Simulation summary

Sr2Ru7O18 (P-1), (010) surface, ending in RuO2 over O by r²SCAN -> work function 5.7 eV